Cu4SnSiS6 (space group Cm, no. 8) by rSCAN (remark: doubtful: it includes the strain energy of another functional's geometry) -> energy of mixing from Cu2SiS3 and Cu2SnS3 in the Imm2 structure 4.024 meV/atom